DFT results

crystal	symmetry	case	method	cell volume per atom [Å3/atom]
GaAlAsSb	R3m	+1% biaxial strain in the (0001) plane	PET-MAD-S 1.6+D3(BJ) (machine-learned potential)	25.8
CuPt-ordered InGaSb2	-	at a pressure of 4 GPa	DFT-PBEsol	29.4
Ti-Ag compound TiAg2	I4/mmm	at a pressure of 9 GPa	optB88-vdW	16.1
Co5Pt3SiGe3	P3m1	-	DFT-PBEsol	12.7
Si3C	P3m1	at 1.5 GPa	GFN1-xTB (tight binding)	16.1
lanthanum nickel boride (La2Ni5B2)	R-3m	-	DFT-PBE	13.5
Pt-Ni-Al compound PtNi2Al3	Fmm2	uniaxial [100] strain of -2.4%	CHGNet 0.3.0 (machine-learned potential)	13.6
tantalum tungsten molybdenum arsenide (TaWMoAs3)	Amm2	-	DFT-r2SCAN	16.6